NaRu4O8 (space group I4/m); DFT-PBEsol; resistivity of a square wire of width 8 nm at 300 K: 103.1 uOhm cm